Computed values

- CuAl2-type Ta₂Ni(112) surface (I4/mcm), no spin: r²SCAN γ_surf 2.91 J m-2
- AgCuHgSiS₄(110) surface (I-4): r²SCAN+rVV10 γ_surf 0.63 J m-2
- InV2O6 (C2/m), (201) surface: r²SCAN γ_surf 0.79 J m-2
- Cs₂NaSbBr₆(100) surface (Fm-3m): r²SCAN+rVV10 γ_surf 0.23 J m-2
- CdIn₂SnAs₄(211) surface (I-42m): r²SCAN γ_surf 0.64 J m-2
- Ag₅Au₄Sn(201) surface (P-1): r²SCAN γ_surf 0.80 J m-2
- Hg3ZnS4 (P-43m), (100) surface: r²SCAN+rVV10 γ_surf 0.35 J m-2
- TlTiSbO₆(0001) surface (P312): r²SCAN+U+rVV10 γ_surf 1.08 J m-2
- Pd₂₁Ge₈(101) surface (I4₁/a): r²SCAN γ_surf 1.41 J m-2
- ordered InSb₀.₇₅As₀.₂₅(210) surface (P-43m): r²SCAN+rVV10 γ_surf 0.70 J m-2
- silver ditungstate (Ag₂W₂O₇) (P-1), (010) surface plane: r²SCAN γ_surf 0.30 J m-2
- YSc₃S₆(20-1) surface (P2₁/m): r²SCAN+rVV10 γ_surf 0.80 J m-2